Calculated properties

CrFO4Pb3 (space group I4/mcm) | PBE+U | volume 16 Å³ per atom